DFT results

With MS-B86bl, we obtain for ZrPd$_2$P$_2$ (P-3m1, trigonal) an enthalpy of formation of -0.84 eV per atom.
Calculations on ordered Sn$_{0.25}$Ge$_{0.5}$Si$_{0.25}$O$_2$ (C2/m, monoclinic) with r²SCAN yield a calculated direct gap E$_g$,dir of 2.761 eV.
With r²SCAN, we obtain for Cs$_2$PbS$_2$O$_8$ (R-3m, rhombohedral) an enthalpy of formation of -1.83 eV per atom.
Calculations on Fe$_3$PdN (Pm-3m, cubic) with optB86b-vdW+SOC yield a calculated band gap of 0.00 eV.